Computed values

alpha-quartz silica (P3_221, No. 154), bromine at the oxygen position, spin-polarized, total moment 1 μB at charge state 0 and 0 μB at charge state -1 | r2SCAN (remark: such values missed their lab check) | relaxation energy (charge 0, from the geometry of charge -1): 2.51 eV | Huang Rhys factor (charge 0, from the geometry of charge -1): 100 | effective phonon energy (charge 0, along the 0/-1 configuration coordinate): 22 meV | relaxation energy (charge -1, from the geometry of charge 0): 1.76 eV | Huang Rhys factor (charge -1, from the geometry of charge 0): 58 | effective phonon energy (charge -1, along the 0/-1 configuration coordinate): 26 meV
germanium (Ge), substitutional nitrogen, total magnetic moment 1 μB for q = 0 and 0 μB for q = -1, metastable configuration at q = 0 | DD-r²SCAN (remark: from an extrapolated curve; such values missed their lab check) | relaxation energy (charge 0, from the geometry of charge -1): 0.35 eV | Huang Rhys factor (charge 0, from the geometry of charge -1): 22
silicon (Si), selenium–selenium defect pair (Se_Si–Se_Si), spin-polarized, total moment 0 μB at charge state +2 and 1 μB at charge state +1 | r2SCAN (remark: such values missed their lab check) | relaxation energy (charge +2, from the geometry of charge +1): 0.02 eV | Huang Rhys factor (charge +2, from the geometry of charge +1): 0.95 | effective phonon energy (charge +2, along the +2/+1 configuration coordinate): 23 meV | relaxation energy (charge +1, from the geometry of charge +2): 0.02 eV | Huang Rhys factor (charge +1, from the geometry of charge +2): 0.93 | effective phonon energy (charge +1, along the +2/+1 configuration coordinate): 23 meV
beta-silicon nitride (P6_3/m, No. 176), silicon-on-nitrogen antisite, N site in a shell of 3 Si, mean radius 1.73 Å, charge states +1 and 0 with net moments of 0 μB and 1 μB respectively | HSE06 (remark: one charge is never the lowest (negative U); such values missed their lab check) | relaxation energy (charge +1, from the geometry of charge 0): 1.33 eV | Huang Rhys factor (charge +1, from the geometry of charge 0): 22 | effective phonon energy (charge +1, along the +1/0 configuration coordinate): 55 meV | relaxation energy (charge 0, from the geometry of charge +1): 1.33 eV | Huang Rhys factor (charge 0, from the geometry of charge +1): 41 | effective phonon energy (charge 0, along the +1/0 configuration coordinate): 29 meV
monoclinic hafnium oxide (P2_1/c, No. 14), lithium at the hafnium position, spin-polarized, total moment 1 μB at charge state 0 and 0 μB at charge state -1 | DD-r²SCAN (remark: such values missed their lab check) | relaxation energy (charge 0, from the geometry of charge -1): 1.48 eV | Huang Rhys factor (charge 0, from the geometry of charge -1): 43 | effective phonon energy (charge 0, along the 0/-1 configuration coordinate): 30 meV | relaxation energy (charge -1, from the geometry of charge 0): 1.67 eV | Huang Rhys factor (charge -1, from the geometry of charge 0): 50 | effective phonon energy (charge -1, along the 0/-1 configuration coordinate): 30 meV
gallium nitride (GaN), iridium at the gallium position, spin-polarized, total moment 1 μB at charge state +1 and 2 μB at charge state 0 | HSE06 (remark: such values missed their lab check) | relaxation energy (charge +1, from the geometry of charge 0): 0.61 eV | Huang Rhys factor (charge +1, from the geometry of charge 0): 13 | effective phonon energy (charge +1, along the +1/0 configuration coordinate): 39 meV | relaxation energy (charge 0, from the geometry of charge +1): 0.61 eV | Huang Rhys factor (charge 0, from the geometry of charge +1): 14 | effective phonon energy (charge 0, along the +1/0 configuration coordinate): 38 meV
α-alumina (R-3c, No. 167), antimony at the aluminum position, spin-polarized, total moment 0 μB at charge state 0 and 1 μB at charge state -1 | HSE06 (remark: such values missed their lab check) | relaxation energy (charge 0, from the geometry of charge -1): 1.72 eV | Huang Rhys factor (charge 0, from the geometry of charge -1): 48 | effective phonon energy (charge 0, along the 0/-1 configuration coordinate): 30 meV | effective phonon energy (charge -1, along the 0/-1 configuration coordinate): 27 meV | emission width at 0 K (hole capture at charge -1): 0.62 eV
wurtzite AlN (P63mc), Ge on N's site, net spin 0 μB at charge +5 and 1 μB at charge +4 | DD-r²SCAN (remark: one charge is never the lowest (negative U); an unsure charge correction; such values missed their lab check) | relaxation energy (charge +5, from the geometry of charge +4): 1.89 eV | relaxation energy (charge +4, from the geometry of charge +5): 1.62 eV
IGZO (InGaZnO4) (P2/m, No. 10), phosphorus at the oxygen position, cation-ordered model, O sublattice site surrounded by 3 In + 1 Zn at 2.12 Å on average, spin moment 0 μB at charge +7 and 1 μB at charge +6, higher-energy local minimum at charge +6 | HSE06 (remark: it has rearranged away from the named sites; one charge is never the lowest (negative U); an unsure charge correction; from an extrapolated curve; such values missed their lab check) | relaxation energy (charge +6, from the geometry of charge +7): 1.04 eV | Huang Rhys factor (charge +6, from the geometry of charge +7): 53
zircon-type hafnium silicate, hafnium monovacancy, total magnetic moment 2 μB for q = +2 and 1 μB for q = +1, metastable configuration at q = +1 | r2SCAN (remark: one charge would lose its carrier to a band; from an extrapolated curve; such values missed their lab check) | relaxation energy (charge +2, from the geometry of charge +1): 0.68 eV | Huang Rhys factor (charge +2, from the geometry of charge +1): 16
monoclinic zirconia (P2_1/c, No. 14), osmium at the zirconium position, spin-polarized, total moment 3 μB at charge state +1 and 2 μB at charge state 0 | r2SCAN (remark: such values missed their lab check) | relaxation energy (charge +1, from the geometry of charge 0): 0.75 eV | Huang Rhys factor (charge +1, from the geometry of charge 0): 13 | effective phonon energy (charge +1, along the +1/0 configuration coordinate): 49 meV | relaxation energy (charge 0, from the geometry of charge +1): 0.75 eV | Huang Rhys factor (charge 0, from the geometry of charge +1): 13 | effective phonon energy (charge 0, along the +1/0 configuration coordinate): 48 meV
3C-silicon carbide (F-43m, No. 216), silicon monovacancy, spin-polarized, total moment 1 μB at charge state +1 and 0 μB at charge state 0 | HISS (remark: the same atoms are lower as another defect; may be a broken-symmetry spin state; the spin is unsure; from an extrapolated curve; such values missed their lab check) | relaxation energy (charge +1, from the geometry of charge 0): 0.32 eV | Huang Rhys factor (charge +1, from the geometry of charge 0): 4.7